Computed values

Compound, Case, Theory, Remark, Result
"chlorinated rutile TiO2(110), with 2.6 terminal Cl and 2.6 bridging Cl per nm²", "surface Ti atom (bonded to 5 O, and to O of the adsorbate; 2.5 Å below the adsorbate-free surface's top heavy atom) beside intact adsorbed EtOH, coverage = 0.87/nm2", r²SCAN ΔSCF on r²SCAN+rVV10 geometries, "its lab check passed, but had no case like this; the substrate's Ti line converged slowly; less sure, as electrons probably drifted into a level that the hole pulls down; less sure for a transition metal in a compound", Ti 2p3/2 binding energy shift relative to the substrate peak 0.12 eV; final-state component of the Ti 2p3/2 CLS (referenced to the substrate line) 0.05 eV
clean TiN(100) surface, "surface Ti atom (bonded to H and 5 N; 0.1 Å above the adsorbate-free surface's top heavy atom) beside the adsorbed product of the step MeOH → OMe* + H* (MeOH dissociates at a bond to H), coverage = 0.86/nm2", r²SCAN ΔSCF on r²SCAN+rVV10 geometries, "its lab check passed, but had no case like this; the program warned about the relaxation's electronic state; the product may have lower forms", "Ti 2p3/2 binding energy shift relative to the substrate peak 0.31 eV; Ti 2p3/2 core-level shift excluding final-state screening, relative to the same line of the substrate 0.24 eV; final-state component of the Ti 2p3/2 CLS (referenced to the substrate line) 0.07 eV"